compound; symmetry; system; method; remark; result; measured
CuCaP; P6_3/mmc, hexagonal; -; DFT (r2SCAN); -; mean atomic volume 18.3 Å³ per atom; -
MgSnGe2Sb4; Cm; -; DFT (PBE); -; mean atomic volume 27.8 Å³ per atom; -
Al2InSb3; P1, triclinic; under uniaxial strain of +4.5% in the [001] direction; DFT (r2SCAN); -; "lattice parameter a 4.404 Å; cell parameter along the b axis 8.060 Å; unit-cell parameter c 11.80 Å; mass density 4.623 g/cm^3; average nearest-neighbor distance 2.712 Å; d_min(Sb–first shell) 2.649 Å"; -
Ga3As2Sb; P3m1, trigonal; -; SevenNet-l3i5 (machine-learned potential); -; "G_Hill 25.48 GPa; polycrystalline Young's modulus (Hill) 65.78 GPa; c11 90.71 GPa; c12 36.87 GPa; c13 31.37 GPa; c33 91.17 GPa"; -
NiO; F-43m, cubic; -; DFT (PBE); -; total magnetic moment per atom 0.85 μ_B/atom; -
ZrO2; C2/m, monoclinic; in the unit cell of TiO2; PBE0; doubtful: a control may not isolate what it is meant to, or may not be quite as described; calculated electronic band gap 6.36 eV; unstrained ZrO2 (phase not stated): band gap 5.8 eV
niccolite (NiAs); -; at a pressure of 10 GPa; DFT (PBEsol); -; lowest Γ-point phonon frequency excluding acoustic modes (imaginary reported as negative) 139.2 cm^-1; -
ordered Hg0.5Cd0.5Se; P3m1, trigonal; at a pressure of 1 GPa; SevenNet-l3i5 (machine-learned potential); -; mean atomic volume 29.8 Å³ per atom; -
Co2Ir; P-3m1, trigonal; -; DFT (r2SCAN); not the ground state; total magnetic moment per atom 1.44 μ_B/atom; -
La2Pd2ZnSn; Pc; -1.2% biaxial strain in the (100) plane; PET-OMAD-S (machine-learned potential); -; mean atomic volume 22.8 Å³ per atom; -
MoW2Nb2; C2/m, monoclinic; under biaxial strain of -2% in the (001) plane; DFT (PBEsol); -; calculated electronic band gap 0.00 eV; -
Al4Pt; Ccce, orthorhombic; -; DFT (PBEsol); -; mean atomic volume 17.4 Å³ per atom; -